Simulation summary

When S substituting for Ru at the Σ5 (210)[001] symmetric tilt grain boundary in CsCl-type RuAl (0.84 solute atoms per nm²) is calculated with DFT (r2SCAN) (remark: not checked against measurements), the ΔE_seg, most stable site, referenced to the like site in bulk RuAl (negative for binding) is -2.09 eV.